First-principles data

We ran ωB97M-V//ωB97X-D3(BJ) on gaseous CH3CHSCH2CH3 (remark: not checked against measurements) and found that its IP_ad is 6.29 eV.